DFT results

Q: What does r2SCAN+rVV10 shifted to the HSE06 gap give for C18H13NO (space group C2/c)?
A: The direct absorption onset at α = 1 μm⁻¹ is 3.38 eV, the computed energy difference ΔE (absorption onset minus band gap) is 0.06 eV, the direct absorption onset at α = 10 μm⁻¹ is 3.73 eV, the direct-transition absorption coefficient α(589 nm) is 0.00 per μm and the maximum theoretical PV efficiency for a 0.5-micrometer-thick absorber (direct absorption only) is 1.8 %.